VSe (space group No. 194) was studied in DFT-r2SCAN (remark: not the ground state; without LO-TO splitting), where its maximum zone-center phonon frequency (no LO-TO splitting) equals 254 cm⁻¹.
Within DFT-HSE06, Nb₂ZnC (space group No. 194) (remark: without LO-TO splitting) is found to have a maximum zone-center phonon frequency (no LO-TO splitting) of 677 cm⁻¹.
Within HSE12s, MgPtPd₂ (space group No. 123) (biaxially strained by -2% in the (001) plane) (remark: without LO-TO splitting) is found to have a maximum zone-center phonon frequency (no LO-TO splitting) of 260 cm⁻¹.
Within DFT-PBEsol, Mg2Ti3Ag (space group P4/mmm) (remark: doubtful: it relaxed to a cell whose proportions differ from the given one's by over 8%; without LO-TO splitting) is found to have a maximum zone-center phonon frequency (no LO-TO splitting) of 295 cm⁻¹.
Within PET-MAD-S 1.6 (machine-learned potential), MgVGe (space group No. 129) (pressure: 6 GPa) (remark: without LO-TO splitting) is found to have a maximum zone-center phonon frequency (no LO-TO splitting) of 327 cm⁻¹.
Within MACE-MPA-0 (machine-learned potential), BaCu2P4 (space group Fddd) (on the lattice of BaAu2P4) (remark: without LO-TO splitting) is found to have a maximum zone-center phonon frequency (no LO-TO splitting) of 339 cm⁻¹.
ordered Ga₀.₂₅Al₀.₇₅P₀.₅As₀.₅ (space group No. 160) was studied in SevenNet-0 (machine-learned potential) (remark: without LO-TO splitting), where its maximum zone-center phonon frequency (no LO-TO splitting) equals 400 cm⁻¹.
W₄CuAgAl₆ (space group No. 12) was studied in DFT-r2SCAN (remark: without LO-TO splitting), where its maximum zone-center phonon frequency (no LO-TO splitting) equals 374 cm⁻¹.
Within DFT-r2SCAN, ordered Ga₀.₅Al₀.₅As₀.₅Sb₀.₅ (space group No. 156) (remark: without LO-TO splitting) is found to have a maximum zone-center phonon frequency (no LO-TO splitting) of 364 cm⁻¹.
Within EAM (force field), Au₃AgCu₂ (space group No. 123) (remark: without LO-TO splitting) is found to have a maximum zone-center phonon frequency (no LO-TO splitting) of 193 cm⁻¹.
LiLu₂TaO₆ (space group No. 14) was studied in MACE-MPA-0 (machine-learned potential) (remark: without LO-TO splitting), where its maximum zone-center phonon frequency (no LO-TO splitting) equals 735 cm⁻¹.
La₄O₄TeS (space group No. 65) (biaxially strained by -0.8% in the (100) plane) was studied in DFT-r2SCAN (remark: without LO-TO splitting), where its maximum zone-center phonon frequency (no LO-TO splitting) equals 544 cm⁻¹.
HfCu₂ (space group No. 191) was studied in DFT-r2SCAN (remark: without LO-TO splitting), where its maximum zone-center phonon frequency (no LO-TO splitting) equals 242 cm⁻¹.
Within PET-OMat-S (machine-learned potential), NiTi (space group No. 11) (shear strain of +2.4% between the [100] and [010] directions) (remark: without LO-TO splitting) is found to have a maximum zone-center phonon frequency (no LO-TO splitting) of 242 cm⁻¹.
Hf₂MoIn (space group No. 123) was studied in optB86b-vdW (remark: without LO-TO splitting), where its maximum zone-center phonon frequency (no LO-TO splitting) equals 193 cm⁻¹.
Within DFT-PBEsol, Ruddlesden-Popper Ba₂ZrO₄ (remark: without LO-TO splitting) is found to have a maximum zone-center phonon frequency (no LO-TO splitting) of 531 cm⁻¹.
Within DFT-PBEsol, chalcopyrite CuGaSe₂ (-1.6% strain applied along the [100] axis) (remark: without LO-TO splitting) is found to have a maximum zone-center phonon frequency (no LO-TO splitting) of 246 cm⁻¹. Experimentally, unstrained CuGaSe2 (chalcopyrite, I-42d) has a highest zone-centre phonon of 273 cm⁻¹ (single crystal, E mode, Raman).
Hf₂SnPtSe₈ (space group No. 10) (+1.2% strain applied along the [100] axis) was studied in rVV10 (remark: without LO-TO splitting), where its maximum zone-center phonon frequency (no LO-TO splitting) equals 216 cm⁻¹.
Within DFT (LDA), ScSnTe (space group P4/nmm) (-1% biaxial strain in the (001) plane) (remark: without LO-TO splitting) is found to have a maximum zone-center phonon frequency (no LO-TO splitting) of 205 cm⁻¹.
Within DFT-PBEsol, B2 MnPd (space group Pm-3m) (+2% biaxial strain in the (110) plane) (remark: not the ground state; without LO-TO splitting) is found to have a maximum zone-center phonon frequency (no LO-TO splitting) of 214 cm⁻¹.
Within DFT-PBEsol, ordered Ga₀.₅Al₀.₅P₀.₂₅As₀.₇₅ (space group No. 8) (remark: without LO-TO splitting) is found to have a maximum zone-center phonon frequency (no LO-TO splitting) of 406 cm⁻¹.
Within AM05, CsTlIn₂Cl₄ (space group No. 10) (remark: without LO-TO splitting) is found to have a maximum zone-center phonon frequency (no LO-TO splitting) of 154 cm⁻¹.
Within DFT-HSE06, Sr₂PdAg (space group No. 160) (remark: without LO-TO splitting) is found to have a maximum zone-center phonon frequency (no LO-TO splitting) of 170 cm⁻¹.
Within MACE-MPA-0 (machine-learned potential), KBa2BiO (space group P4/mmm) (remark: without LO-TO splitting) is found to have a maximum zone-center phonon frequency (no LO-TO splitting) of 223 cm⁻¹.